Simulation summary

## bixbyite In₂O₃, interstitial Ag atom (Agᵢ)
r2SCAN with HSE06 band edges results
remark: a lower state may be missing; less sure for a partly filled d or f shell; an unsure finite-size correction; the carriers may be the host's own; a charge may not be stable; the host's gap may be too narrow
(3+/2+) charge transition level above the VBM: 0.47 eV
(3+/2+) charge transition level below the CBM: 2.13 eV

## zinc-blende InAs (F4̄3m), interstitial Fe atom (Feᵢ)
r2SCAN+rVV10 with HSE06 band edges results
remark: a lower state may be missing; spin-orbit coupling matters here, and is left out; less sure for a partly filled d or f shell; this method missed its lab check
(2+/+) charge transition level above the VBM: 0.41 eV
(2+/+) charge transition level below the CBM: 0.02 eV